| formula | case | theory | remark | atoms-in-molecules (AIM) charge on Ru in the ground state [e] | QTAIM charge of Ru in the presence of the core hole, including the hole's charge [e] |
|---|---|---|---|---|---|
| bare Ru(0001) | surface Ru atom (bonded to H and 9 Ru; level with the adsorbate-free surface's top heavy atom) beside intact adsorbed W(NtBu)2(NMe2)2, coverage 0.63 per nm² | r2SCAN on r2SCAN+rVV10 geometries | partly dissociated, with a bond stretched by over 18%; at best metastable, as a reacted form is lower | -0.02 | -0.29 |
| pristine Mo(110) | Ru atom (bonded to 6 C, and to 4 Mo of the surface) of intact adsorbed Ru(EtCp)2, coverage 0.89 per nm² | r2SCAN on r2SCAN+rVV10 geometries | partly dissociated, with a bond stretched by over 18% | -0.04 | -0.28 |